| compound | system | theory | remark | energy change on moving the solute from a substitutional site in bulk W to the segregation site [eV] |
|---|---|---|---|---|
| Si segregated at the Σ9 (114)[1-10] symmetric tilt grain boundary in bcc W | most open W substitutional site, solute coverage 1/0.85 nm⁻² | r2SCAN | this method missed its lab check | 0.00 |